DFT results

[ωB97X-D3(BJ)] gaseous GeMe3(CF3), name: trimethyl(trifluoromethyl)germane: zero point energy (ZPE) = 3.392 eV
[DFT (r2SCAN)] As vacancy near the Al2O3/cation-terminated In0.5Ga0.5As(001) interface, in In0.5Ga0.5As, 1.9 Å from Al2O3/In0.5Ga0.5As interface 2, lower cation-terminated In0.5Ga0.5As(001) face, site coordinated by 2 Ga and 2 In (remark: one site in one model; includes a wider rearrangement of the stack; the defect moves or rebonds away from this site; the same calculation in HSE06 missed its lab check): defect effective U parameter centered on charge state +2 = -0.58 eV, defect effective U parameter centered on charge state +1 = 0.96 eV
[PBEsol on HSE06 geometries] bixbyite In2O3, N-on-O substitution next to a N-on-O substitution, charge +3, spin 1/2, about C1 symmetry, nucleus: In with 5 O at 2.08 to 2.17 Å, 2.75 Å from the atom with the most spin (remark: the isotropic part lacks core polarization): Fermi contact hyperfine parameter a of ¹¹⁵In = 56.3 MHz, ¹¹⁵In dipolar hyperfine coupling T (A∥ = A_iso + 2T) = 3.80 MHz
[ωB97M-V//ωB97X-D3(BJ)] gas-phase ion-pair formation e⁻ + Y(vinyl)Cl2 → Y(vinyl)Cl⁺ + Cl⁻ + e⁻ (remark: not checked against measurements): thermochemical threshold at 0 K = 7.74 eV
[DFT (r2SCAN)] Nb at the coincidence-site interface joining Mo(110) to TiN(001), solute coverage 1 atom per 0.84 nm², 12:10 coincidence cell, 26.2° rotation, TiN strained -1.9% and -4.1% (remark: this method missed its lab check; an idealized interface, with no sites tried inside the TiN; may not be fully relaxed; the fracture surfaces are metastable): Rice-Wang change in work of separation per solute atom, solute on the Mo fracture surface (negative if embrittling) = -0.01 eV, W_sep(segregated) − W_sep(clean), solute on the Mo free surface = 0.00 J/m2
[PBEsol + Boltzmann transport with a constant relaxation time] HfNi3 (space group P6_3/mmc, no. 194), crystal structure from r2SCAN (remark: the same calculation in r2SCAN missed its lab check on Hall coefficients for a constant mean free path; the mean Hall coefficient's sign depends on the scattering that is assumed; so anisotropic that a polycrystal's value can lie far from the mean): ordinary Hall coefficient R0 at 295 K in a weak field parallel to a (negative for electron-like carriers) = 22.1 ×10⁻¹⁰ m³/C, weak-field ordinary Hall constant at 295 K for a c-axis field (positive if hole-like) = 45.0 ×10⁻¹⁰ m³/C, 295 K ordinary Hall coeff. (low field, avg. over directions, − for electrons, + for holes) = 29.7 ×10⁻¹⁰ m³/C
[DFT (r2SCAN)] Al substituting for Ti at the coincidence interface of C54 TiSi2(001) with Ta-terminated WC-type TaN(0001), substituting on the most compressed Ti site, one solute atom per 1.38 nm², matched at 7:19 surface cells, rotated by 4.2°, TaN strained by -1.2% and -1.8%, with a the shortest axis and c the longest (remark: not checked against measurements; an idealized interface, with no sites tried inside the TaN; the host has moments that may be an artifact): bulk-to-segregation-site energy difference for the solute, substitutional in bulk TiSi2 as reference (negative = exothermic segregation) = -0.31 eV
[ωB97M-V//ωB97X-D3(BJ)] reaction GeH2(thf)(g) + e⁻ → GeH(thf)⁻(g, loosely bound fragments) + H(g), thf: tetrahydrofuran (remark: not checked against measurements): thermochemical threshold at 0 K = 2.31 eV
[LAK on r²SCAN geometries] amorphous InGaZnO4, Ga atom (bonded to 4 O; 3.88 Å from the defect) at interstitial H (charge -1; as a hydroxyl; nearest metals Ga at 2.4 Å, Ga at 2.6 Å, Zn at 2.9 Å, In at 2.9 Å and Zn at 3.0 Å) (remark: such values missed their lab check; a learned potential made the glass; it may ionize in a larger cell; metals trap two of the electrons, and in HSE06 such forms are almost never as stable as charge +1; includes a lasting rearrangement of the glass): ⁷¹Ga C_Q = -16.1 MHz
[r²SCAN+rVV10 with HSE06 band edges] zinc-blende ZnTe, Hf-on-Zn substitution, dopant-favourable growth limit, (Δμ_Hf, Δμ_Zn) = (-0.92, -0.06) eV with respect to the elements (remark: the defect may not keep this charge in a larger cell; not checked against measurements): formation energy in the -3 charge state with the Fermi level at the valence band maximum = 9.69 eV
[r²SCAN + transition-state theory] interstitial H in amorphous In-Ga oxide (In:Ga = 1:2), 180-atom sample no. 2 (remark: a learned potential made the glass; the activation energy is too high, to judge by measurements): activation energy for defect diffusion (charge +1, 100–400 °C) = 1.25 eV, log10 of the frequency factor D0 for diffusion in cm²/s, charge +1, 100–400 °C = -1.6
[transition-state theory on optB88-vdW//r²SCAN+rVV10] bare Ru(0001), reaction Hf(NMe2)4 → C8H23HfN4* + H* (by C-H scission; Hf(NMe2)4 = tetrakis(dimethylamido)hafnium) at a full inhibitor layer of methanesulfonic acid (bound by MeSO3H → CH3SO3* + ½ H2; 5.7 per nm²), 1.57 nm² cell, gas at 10 Pa (remark: not checked against measurements; a product has no bond to the surface, and might desorb; an inhibitor lifts off the surface, over an unknown barrier; includes a rearrangement of the surface; the inhibitors move aside, over an unknown barrier; with estimated vibrations): decadic logarithm of the reverse reaction rate constant, k in s⁻¹, at 250 °C = -3.9